Simulation summary

amorphous SiO$_2$ with a surface OH density of 4.1 nm⁻², band of the bend of OH bonded to Si (mixed with the Si-O stretch of OH bonded to Si; motion of the slab's own bonds; the lower in wavenumber of 2 such; one mode per cell) at the reacting site after the step O-H* + Si(nPr)(OMe)3 → O-Si(OMe)3* + C3H8, 1.5 nm² surface cell; r2SCAN+rVV10 (remark: one small patch, and a learned potential made the glass; the product may have lower forms); share of the named motion in the band: 45 %